Simulation summary

An O atom (bonded to 1 In and 2 Ga at 1.84 to 2.21 Å) in amorphous indium gallium oxide with an atomic In:Ga ratio of 1:5 (defect-free, quenched sample 6) was studied in LAK on r²SCAN geometries (remark: such values missed their lab check; a learned potential made the glass), where its ¹⁷O NMR quadrupolar coupling parameter C_Q equals 5.98 MHz.
An O atom (bonded to 2 In and 1 Ga; 2.11 Å from the defect) at an O vacancy (charge +2; the missing O was bonded to 1 In and 2 Ga; nearest metals In at 2.1 Å, Ga at 2.2 Å, Ga at 2.4 Å, Ga at 3.0 Å and Ga at 3.7 Å) in amorphous In-Ga oxide (In:Ga = 1:2) was studied in HSE06 on r²SCAN geometries (remark: such values missed their lab check; a learned potential made the glass; includes a lasting rearrangement of the glass), where its ¹⁷O NMR quadrupolar coupling parameter C_Q equals 5.75 MHz.
Within DFT-r2SCAN, an O atom (bonded to 2 Ga and 2 Zn; 2.72 Å from the defect) at an O vacancy holding one H (charge -1; as H on metal; the missing O was bonded to 2 Ga and 1 Zn; nearest metals Ga at 1.4 Å, Ga at 2.1 Å, Zn at 2.6 Å, Ga at 2.9 Å and Ga at 3.1 Å) in amorphous mixed oxide of indium, gallium and zinc in the atomic proportions 1:2:1 (remark: such values missed their lab check; a learned potential made the glass; it may ionize in a larger cell; metals trap two of the electrons, and in HSE06 such forms are almost never as stable as charge +1) is found to have a ¹⁷O NMR quadrupolar coupling parameter C_Q of 1.99 MHz and an electric field gradient asymmetry parameter of 0.87.
An O atom (bonded to 1 In and 3 Zn; 2.53 Å from the defect) at an O vacancy (charge +2; the missing O was bonded to 1 In and 3 Zn; nearest metals Zn at 2.2 Å, Zn at 2.2 Å, Zn at 2.3 Å, In at 2.4 Å and Zn at 3.0 Å) in amorphous mixed oxide of indium, gallium and zinc in the atomic proportions 1:3:6 was studied in LAK on r²SCAN geometries (remark: such values missed their lab check; a learned potential made the glass; includes a lasting rearrangement of the glass), where its ¹⁷O NMR quadrupolar coupling parameter C_Q equals -1.43 MHz.
An O atom (bonded to 1 Ga and 3 Zn; 3.01 Å from the defect) at interstitial H (charge -1; as H on metal; nearest metals Zn at 1.6 Å, Zn at 1.7 Å, Zn at 2.7 Å, Zn at 2.9 Å and Zn at 3.0 Å) in amorphous gallium zinc oxide with an atomic Ga:Zn ratio of 1:5 was studied in LAK on r²SCAN geometries (remark: such values missed their lab check; a learned potential made the glass; usually not the lowest form at this charge; includes a lasting rearrangement of the glass), where its ¹⁷O NMR quadrupolar coupling parameter C_Q equals -2.47 MHz.
Within LAK on r²SCAN geometries, an O atom (bonded to 4 In; 2.86 Å from the defect) at an O vacancy (charge +2; the missing O was bonded to 2 In and 1 Zn; nearest metals Zn at 2.3 Å, In at 2.5 Å, In at 2.9 Å, Zn at 3.2 Å and In at 3.2 Å) in amorphous indium zinc oxide with an atomic In:Zn ratio of 5:1 (remark: such values missed their lab check; a learned potential made the glass) is found to have a ¹⁷O NMR quadrupolar coupling parameter C_Q of 3.85 MHz.
Within DFT-r2SCAN, an O atom (bonded to 4 Zn; 2.78 Å from the defect) at an O vacancy (charge +2; the missing O was bonded to 2 In and 2 Zn; nearest metals Zn at 2.2 Å, Zn at 2.7 Å, In at 2.8 Å, In at 3.0 Å and Zn at 3.1 Å) in amorphous indium zinc oxide with an atomic In:Zn ratio of 1:2 (remark: such values missed their lab check; a learned potential made the glass) is found to have a ¹⁷O NMR quadrupolar coupling parameter C_Q of 3.50 MHz and an electric field gradient asymmetry parameter of 0.73.
Within HSE06 on r²SCAN geometries, an O atom (bonded to 1 In and 3 Zn; 2.95 Å from the defect) at an O vacancy (charge +2; the missing O was bonded to 2 In and 1 Zn; nearest metals In at 2.4 Å, In at 2.4 Å, Zn at 2.7 Å, Zn at 3.0 Å and Zn at 3.4 Å) in amorphous indium zinc oxide with an atomic In:Zn ratio of 1:3 (remark: such values missed their lab check; a learned potential made the glass) is found to have a ¹⁷O NMR quadrupolar coupling parameter C_Q of -3.77 MHz.
An O atom (neighbours Ga at 1.86 Å (which has 5 O), Ga at 1.87 Å (5 O), Ga at 1.94 Å (5 O); 2.64 Å from the defect) at an O vacancy (charge 0; the missing O was bonded to 1 In, 1 Ga and 1 Zn; nearest metals In at 2.3 Å, Zn at 2.3 Å, Ga at 2.6 Å, Ga at 2.6 Å and Zn at 3.2 Å) in amorphous mixed oxide of indium, gallium and zinc in the atomic proportions 1:4:1 was studied in DFT-r2SCAN (remark: such values missed their lab check; a learned potential made the glass; it may ionize in a larger cell; includes a lasting rearrangement of the glass; the sign means little, as η is near 1), where its ¹⁷O NMR quadrupolar coupling parameter C_Q equals -3.84 MHz and its electric field gradient asymmetry parameter equals 0.91.
Within DFT-r2SCAN, an O atom (bonded to 3 Ga; 2.91 Å from the defect) at interstitial H (charge -1; as a hydroxyl; nearest metals Ga at 2.3 Å, Ga at 2.6 Å, In at 2.6 Å, Ga at 2.7 Å and In at 2.7 Å) in amorphous In-Ga oxide (In:Ga = 1:1) (remark: such values missed their lab check; a learned potential made the glass; metals trap two of the electrons, and in HSE06 such forms are almost never as stable as charge +1; includes a lasting rearrangement of the glass) is found to have a ¹⁷O NMR quadrupolar coupling parameter C_Q of 5.53 MHz and an electric field gradient asymmetry parameter of 0.23.
An O atom (bonded to 2 In and 2 Zn at 1.97 to 2.29 Å) in amorphous mixed oxide of indium, gallium and zinc in the atomic proportions 4:1:1 (defect-free, quenched sample 5) was studied in LAK on r²SCAN geometries (remark: such values missed their lab check; a learned potential made the glass; the sign means little, as η is near 1), where its ¹⁷O NMR quadrupolar coupling parameter C_Q equals -1.72 MHz.
Within LAK on r²SCAN geometries, an O atom (bonded to 2 In and 1 Zn; 2.83 Å from the defect) at an O vacancy (charge +2; the missing O was bonded to 3 In and 1 Zn; nearest metals In at 2.3 Å, In at 2.3 Å, In at 2.6 Å, Zn at 2.7 Å and In at 3.3 Å) in amorphous indium zinc oxide with an atomic In:Zn ratio of 2:1 (remark: such values missed their lab check; a learned potential made the glass; includes a lasting rearrangement of the glass) is found to have a ¹⁷O NMR quadrupolar coupling parameter C_Q of 3.77 MHz.
Within HSE06 on r²SCAN geometries, an O atom (bonded to 2 In and 2 Ga; 2.94 Å from the defect) at an O vacancy holding two H (charge 0; as two H on metals; the missing O was bonded to 1 In and 2 Ga; nearest metals Ga at 2.1 Å, In at 2.1 Å, Ga at 2.4 Å, Ga at 3.2 Å and In at 3.7 Å) in amorphous In-Ga-Zn oxide (In:Ga:Zn = 3:2:1) (remark: such values missed their lab check; a learned potential made the glass) is found to have a ¹⁷O NMR quadrupolar coupling parameter C_Q of -2.81 MHz.
An O atom (neighbours Ga at 1.86 Å (which has 3 O), Zn at 1.99 Å (4 O), In at 2.09 Å (5 O); 2.78 Å from the defect) at an O vacancy (charge 0; the missing O was bonded to 2 Ga and 1 Zn; nearest metals Ga at 1.3 Å, Ga at 1.5 Å, Zn at 3.1 Å, Ga at 3.9 Å and In at 3.9 Å) in underdense amorphous InGaZnO4 of density 5.24 g/cm³ was studied in DFT-r2SCAN (remark: such values missed their lab check; a learned potential made the glass), where its ¹⁷O NMR quadrupolar coupling parameter C_Q equals 5.61 MHz and its electric field gradient asymmetry parameter equals 0.28.
An O atom (bonded to 3 In and 1 Zn; 3.41 Å from the defect) at interstitial H (charge -1; as H on metal; nearest metals In at 1.8 Å, In at 1.9 Å, In at 2.8 Å, Ga at 3.1 Å and In at 3.5 Å) in amorphous mixed oxide of indium, gallium and zinc in the atomic proportions 5:1:6 was studied in DFT-r2SCAN (remark: such values missed their lab check; a learned potential made the glass; usually not the lowest form at this charge; includes a lasting rearrangement of the glass), where its ¹⁷O NMR quadrupolar coupling parameter C_Q equals -2.12 MHz and its electric field gradient asymmetry parameter equals 0.67.
An O atom (bonded to 4 Zn at 1.86 to 2.14 Å) in amorphous mixed oxide of indium, gallium and zinc in the atomic proportions 2:1:3 (defect-free, quenched sample 3) was studied in r²SCAN with semicore states (remark: such values missed their lab check; a learned potential made the glass), where its ¹⁷O NMR quadrupolar coupling parameter C_Q equals 2.39 MHz.